Calculated properties

NSi₃Ta₅ (space group No. 193), Cr as a dilute alloying solute | PBEsol | heat of solution of Cr on Ta's site: -0.37 eV | heat of solution of Cr on Ta's site at saturation: 0.11 eV | change of volume by one atom of Cr on Ta's site: -6.3 Å³
B₂GaLuO₆ (space group No. 148) | HSE06 | least vertical distance from the electrons' band to the next, near its edge, in HSE06, up to 5 eV: 1.50 eV
RhRuSc₂ (space group No. 225) | r²SCAN+rVV10 | formation energy: -0.84 eV per atom
CaPdCu (space group Pnma) | r²SCAN | magnetic moment: 0.00 μB per atom
F₄₈Ge₃MnS₈ (space group No. 12) | r²SCAN+rVV10 | density: 2.88 g/cm³ | energy above competing phases: 14 meV/atom | cohesive energy: 3.48 eV/atom
Cu₁₆Mg₇Sn₈Te₃₂Ti (space group No. 121) | r²SCAN+rVV10 (remark: the magnetic order is undecided) | magnetic moment: 0.03 μB per atom
YNi4Pt (space group Cmmm), (130) surface | r²SCAN | work function: 4.23 eV
HfO₂₄Sn₁₁ (space group No. 47) | r²SCAN | formation energy: -2.02 eV per atom